Calculated properties

TiRhSi (Pnma)
functional: r2SCAN
Si a-axis RMS displacement at 298 K: 0.070 angstrom
b-axis RMS displacement of Si at 298 K: 0.066 angstrom
square root of the c-axis mean-square displacement (MSD) of Si at 298 K: 0.072 angstrom